DFT results

Calculations on D022 Al3V (I4/mmm) (r2SCAN structure) with LAK yield a product ρλ of resistivity and mean free path (constant mean free path, along a) of 120 ×10⁻¹⁶ Ω m², a product ρλ of resistivity and mean free path (constant mean free path, along c) of 65.2 ×10⁻¹⁶ Ω m² and a product ρλ of resistivity and mean free path (constant mean free path, from the conductivity's mean over directions) of 93.8 ×10⁻¹⁶ Ω m².

With LAK, we obtain for In2 Pt1 Sr1 (Cmcm, no. 63) (r2SCAN structure, axes a < c < b) a product ρλ of resistivity and mean free path (constant mean free path, along a) of 19.0 ×10⁻¹⁶ Ω m², a product ρλ of resistivity and mean free path (constant mean free path, along b) of 27.1 ×10⁻¹⁶ Ω m², a product ρλ of resistivity and mean free path (constant mean free path, along c) of 14.2 ×10⁻¹⁶ Ω m² and a product ρλ of resistivity and mean free path (constant mean free path, from the conductivity's mean over directions) of 18.8 ×10⁻¹⁶ Ω m².

With r²SCAN, we obtain for hcp zinc (P63/mmc, no. 194) (r2SCAN structure) a product ρλ of resistivity and mean free path (constant mean free path, along a) of 10.4 ×10⁻¹⁶ Ω m², a product ρλ of resistivity and mean free path (constant mean free path, along c) of 7.98 ×10⁻¹⁶ Ω m² and a product ρλ of resistivity and mean free path (constant mean free path, from the conductivity's mean over directions) of 9.44 ×10⁻¹⁶ Ω m².

Calculations on AgMo6S8 Chevrel phase (r2SCAN structure) with HSE06 yield a product ρλ of resistivity and mean free path (constant mean free path, along a) of 37.3 ×10⁻¹⁶ Ω m², a product ρλ of resistivity and mean free path (constant mean free path, along c) of 35.4 ×10⁻¹⁶ Ω m² and a product ρλ of resistivity and mean free path (constant mean free path, from the conductivity's mean over directions) of 36.7 ×10⁻¹⁶ Ω m².

Calculations on LuB4 (lutetium tetraboride) (P4/mbm, no. 127) (r2SCAN structure) with LAK yield a product ρλ of resistivity and mean free path (constant mean free path, along a) of 40.7 ×10⁻¹⁶ Ω m², a product ρλ of resistivity and mean free path (constant mean free path, along c) of 17.9 ×10⁻¹⁶ Ω m² and a product ρλ of resistivity and mean free path (constant mean free path, from the conductivity's mean over directions) of 28.6 ×10⁻¹⁶ Ω m².

Calculations on fluorite-type CoSi2 (Fm-3m) with HSE06 (remark: not checked against measurements) yield a product ρλ of resistivity and mean free path (constant mean free path) of 9.30 ×10⁻¹⁶ Ω m².

With PBEsol, we obtain for Ni2 Si2 Y1 (I4/mmm, no. 139) (remark: not checked against measurements) a product ρλ of resistivity and mean free path (constant mean free path, along a) of 11.5 ×10⁻¹⁶ Ω m², a product ρλ of resistivity and mean free path (constant mean free path, along c) of 7.94 ×10⁻¹⁶ Ω m² and a product ρλ of resistivity and mean free path (constant mean free path, averaged over directions) of 10.0 ×10⁻¹⁶ Ω m².

With LAK, we obtain for Pd5CdSe (P4/mmm) (r2SCAN structure) a product ρλ of resistivity and mean free path (constant mean free path, along a) of 23.2 ×10⁻¹⁶ Ω m², a product ρλ of resistivity and mean free path (constant mean free path, along c) of 24.3 ×10⁻¹⁶ Ω m² and a product ρλ of resistivity and mean free path (constant mean free path, from the conductivity's mean over directions) of 23.5 ×10⁻¹⁶ Ω m².

With RPBE, we obtain for Pt2Al3 (P-3m1) (remark: not checked against measurements) a product ρλ of resistivity and mean free path (constant mean free path, along a) of 14.7 ×10⁻¹⁶ Ω m², a product ρλ of resistivity and mean free path (constant mean free path, along c) of 27.9 ×10⁻¹⁶ Ω m² and a product ρλ of resistivity and mean free path (constant mean free path, averaged over directions) of 17.5 ×10⁻¹⁶ Ω m².

With PBEsol, we obtain for LaI2 (lanthanum diiodide) (I4/mmm, no. 139) (r2SCAN structure) (remark: without dispersion, so weakly bound layers or chains may lie too far apart) a product ρλ of resistivity and mean free path (constant mean free path, along a) of 27.8 ×10⁻¹⁶ Ω m², a product ρλ of resistivity and mean free path (constant mean free path, along c) of 800 ×10⁻¹⁶ Ω m² and a product ρλ of resistivity and mean free path (constant mean free path, from the conductivity's mean over directions) of 41.0 ×10⁻¹⁶ Ω m².

Calculations on half-Heusler NiZnSb with TASK (remark: not checked against measurements) yield a product ρλ of resistivity and mean free path (constant mean free path) of 9.88 ×10⁻¹⁶ Ω m².

With r²SCAN, we obtain for YAgSb2 (P4/nmm) (r2SCAN structure) a product ρλ of resistivity and mean free path (constant mean free path, along a) of 17.9 ×10⁻¹⁶ Ω m², a product ρλ of resistivity and mean free path (constant mean free path, along c) of 82.9 ×10⁻¹⁶ Ω m² and a product ρλ of resistivity and mean free path (constant mean free path, from the conductivity's mean over directions) of 24.3 ×10⁻¹⁶ Ω m².

Calculations on Al1 Au2 Ti1 (Fm-3m, no. 225) with PBEsol (remark: not checked against measurements; the lattice has imaginary phonons at 295 K in one or more functionals) yield a product ρλ of resistivity and mean free path (constant mean free path) of 12.1 ×10⁻¹⁶ Ω m².

Calculations on CsCl-type LuMg (r2SCAN structure) with LAK yield a product ρλ of resistivity and mean free path (constant mean free path) of 11.5 ×10⁻¹⁶ Ω m².

With HSE06, we obtain for Ba1 Nb4 O6 (P4/mmm, no. 123) (r2SCAN structure) a product ρλ of resistivity and mean free path (constant mean free path, along a) of 27.0 ×10⁻¹⁶ Ω m², a product ρλ of resistivity and mean free path (constant mean free path, along c) of 30.5 ×10⁻¹⁶ Ω m² and a product ρλ of resistivity and mean free path (constant mean free path, from the conductivity's mean over directions) of 28.0 ×10⁻¹⁶ Ω m².

Calculations on CuAu-type LiBi with r2SCAN+SOC (remark: not checked against measurements) yield a product ρλ of resistivity and mean free path (constant mean free path, along a) of 10.6 ×10⁻¹⁶ Ω m², a product ρλ of resistivity and mean free path (constant mean free path, along c) of 21.4 ×10⁻¹⁶ Ω m² and a product ρλ of resistivity and mean free path (constant mean free path, averaged over directions) of 12.7 ×10⁻¹⁶ Ω m².

Calculations on La1 Os2 (P63/mmc, no. 194) (r2SCAN structure) with r²SCAN yield a product ρλ of resistivity and mean free path (constant mean free path, along a) of 11.8 ×10⁻¹⁶ Ω m², a product ρλ of resistivity and mean free path (constant mean free path, along c) of 13.3 ×10⁻¹⁶ Ω m² and a product ρλ of resistivity and mean free path (constant mean free path, from the conductivity's mean over directions) of 12.2 ×10⁻¹⁶ Ω m².

Calculations on Td-niobium iridium tetratelluride (r2SCAN structure, axes a < b < c) with r2SCAN+SOC (remark: without dispersion, so weakly bound layers or chains may lie too far apart; its Fermi surface is small, so slight doping could change this greatly) yield a product ρλ of resistivity and mean free path (constant mean free path, along a) of 93.6 ×10⁻¹⁶ Ω m², a product ρλ of resistivity and mean free path (constant mean free path, along b) of 803 ×10⁻¹⁶ Ω m², a product ρλ of resistivity and mean free path (constant mean free path, along c) of 290 ×10⁻¹⁶ Ω m² and a product ρλ of resistivity and mean free path (constant mean free path, from the conductivity's mean over directions) of 195 ×10⁻¹⁶ Ω m².

Calculations on NbS (P-6m2) with PBEsol (remark: not checked against measurements) yield a product ρλ of resistivity and mean free path (constant mean free path, along a) of 9.40 ×10⁻¹⁶ Ω m², a product ρλ of resistivity and mean free path (constant mean free path, along c) of 6.08 ×10⁻¹⁶ Ω m² and a product ρλ of resistivity and mean free path (constant mean free path, averaged over directions) of 7.95 ×10⁻¹⁶ Ω m².

With PBEsol, we obtain for Au2 Ge2 Sr1 (I4/mmm, no. 139) (r2SCAN structure) a product ρλ of resistivity and mean free path (constant mean free path, along a) of 17.0 ×10⁻¹⁶ Ω m², a product ρλ of resistivity and mean free path (constant mean free path, along c) of 11.2 ×10⁻¹⁶ Ω m² and a product ρλ of resistivity and mean free path (constant mean free path, from the conductivity's mean over directions) of 14.5 ×10⁻¹⁶ Ω m².

Calculations on rock salt yttrium antimonide (r2SCAN structure) with r2SCAN+SOC (remark: without dispersion, so weakly bound layers or chains may lie too far apart) yield a product ρλ of resistivity and mean free path (constant mean free path) of 76.7 ×10⁻¹⁶ Ω m².

With HSE06, we obtain for CsCl-type RuSi (Pm-3m) (remark: not checked against measurements) a product ρλ of resistivity and mean free path (constant mean free path) of 17.2 ×10⁻¹⁶ Ω m².

With LAK, we obtain for BaZnSi (P63/mmc) (r2SCAN structure) a product ρλ of resistivity and mean free path (constant mean free path, along a) of 59.3 ×10⁻¹⁶ Ω m², a product ρλ of resistivity and mean free path (constant mean free path, along c) of 136 ×10⁻¹⁶ Ω m² and a product ρλ of resistivity and mean free path (constant mean free path, from the conductivity's mean over directions) of 73.0 ×10⁻¹⁶ Ω m².

With PBEsol, we obtain for Ca1 In1 Pd1 (Pnma, no. 62) (r2SCAN structure, axes b < a < c) a product ρλ of resistivity and mean free path (constant mean free path, along a) of 18.8 ×10⁻¹⁶ Ω m², a product ρλ of resistivity and mean free path (constant mean free path, along b) of 11.5 ×10⁻¹⁶ Ω m², a product ρλ of resistivity and mean free path (constant mean free path, along c) of 23.7 ×10⁻¹⁶ Ω m² and a product ρλ of resistivity and mean free path (constant mean free path, from the conductivity's mean over directions) of 16.4 ×10⁻¹⁶ Ω m².